Computed values

r2SCAN gives a $\mathrm{V_{In}}$-$\mathrm{V_{O}}$ pair in monoclinic InGaZnO$_{4}$ (indium gallium zinc oxide) [P2/m, #10] (cation-ordered, In site with 6 O neighbours (mean 2.19 Å) and O site with 3 In + 1 Zn neighbours (mean 2.12 Å), moment 1 μB in charge state +2 and 2 μB in charge state +1, metastable configuration at charge +1) (remark: one charge is never the lowest (negative U); a lower electronic state was found; one charge would lose its carrier to a band; such barriers missed their lab check, and real ones can be far lower) a height of the crossing point above the initial-state minimum in the configuration coordinate diagram, hole capture at q = +1 of 0.39 eV. transition-state theory on rev-vdW-DF2//r2SCAN+rVV10 gives Mo(C6H6)2 adsorbed on amorphous SiO$_{2}$ surface bearing 4.1 OH groups per nm² (cell footprint 1.45 nm²) (remark: not checked against measurements; a structure isn't fully relaxed; one patch of a glass that a learned potential made; the slab has a lower form) an Arrhenius E$_{a}$ for molecular desorption at 250 °C of 0.80 eV, a common logarithm of k$_{des}$ in s⁻¹ for the molecularly adsorbed species leaving intact at 150 °C of 7.2, a common logarithm of k$_{des}$ in s⁻¹ for the molecularly adsorbed species leaving intact at 250 °C of 9.0, a common logarithm of k$_{des}$ in s⁻¹ for the molecularly adsorbed species leaving intact at 350 °C of 10.2 and a common logarithm of k$_{des}$ in s⁻¹ for the molecularly adsorbed species leaving intact at 450 °C of 11.1.